| Compound | System | Method | Remark | Result |
|---|---|---|---|---|
| initially bare W(110), then modified (added O: 10.6 per nm²) | recoil ejection of O from the surface, kick along the outward normal to the O atom, which has 3 O-W bonds to the surface and is outermost, 0.85 nm² cell at 0 K, one trajectory after a recoil of 7.486 eV | r2SCAN molecular dynamics | - | potential energy change at 5.9 fs 1.83 eV; potential energy change at 13.4 fs 4.73 eV; potential energy change at 24.58 fs 6.11 eV; potential energy change at 37.37 fs 6.62 eV; potential energy change at 58.37 fs 6.93 eV |
| reconstructed a-Al2O3 surface with F | one impact of a neutral 50 eV Ar atom, θ = 0°, impact point 0.1 Å from the topmost atom, F, trajectory 0.07 Å from F sitting 1.3 Å above the top and 0.98 Å from top-level Al, T = 0 K, depth measured downward from the host's top atom, negative above it | r2SCAN molecular dynamics | one trajectory, not a mean; a learned potential made the glass | potential energy change at 0.8 fs -0.01 eV; potential energy change at 5 fs 0.14 eV; potential energy change at 9.2 fs 2.15 eV; potential energy change at 14.3 fs 15.74 eV; potential energy change at 16.2 fs 19.44 eV; potential energy change at 22.5 fs 8.51 eV |
| rearranged form of bare monoclinic HfO2(001), then modified (added HCl: 2.8 per nm²) | recoil ejection of HfCl from the surface, 17.85 eV of recoil energy imparted along the outward normal to the entire HfCl moiety, attached via 5 Hf–O bonds with its Hf lying 2.05 Å beneath the topmost atom, 1.06 nm² simulation cell, 0 K, single run | r2SCAN molecular dynamics | - | potential energy change at 122.8 fs 10.97 eV; potential energy change at 157.3 fs 11.47 eV; potential energy change at 196.3 fs 12.48 eV; potential energy change at 236.8 fs 13.13 eV; potential energy change at 282.94 fs 13.35 eV |
| amorphous SiO2 with 1.4 free OH per nm² | one impact of a neutral 25 eV Kr atom, incident along the normal, on a line that passes 0.34 Å from O 0.6 Å below the top and 1.46 Å from Si 1.2 Å below the top, slab at 0 K, depths below the host's highest atom, negative above it | r2SCAN molecular dynamics | the total energy wasn't well conserved; one trajectory, not a mean; a learned potential made the glass | potential energy change at 59.7 fs 12.94 eV; potential energy change at 79.2 fs 14.06 eV; potential energy change at 149.7 fs 8.06 eV; potential energy change at 250.2 fs 10.53 eV; potential energy change at 398.7 fs 5.40 eV; potential energy change at 560.7 fs 3.78 eV |
| H-terminated Si(110) (one H per surface Si) after addition of 3.2 HF per nm² | recoil ejection of H from the surface, PKA: H with 1 H–Si bond to the surface, depth from topmost atom: 0.03 Å, E_PKA = 4.369 eV, direction: outward normal, cell: 1.25 nm², temperature: 0 K, one trajectory | r2SCAN molecular dynamics | - | potential energy change at 1.92 fs 0.82 eV; potential energy change at 4.2 fs 2.17 eV; potential energy change at 7.23 fs 3.14 eV; potential energy change at 11.25 fs 3.56 eV; potential energy change at 18.03 fs 3.83 eV |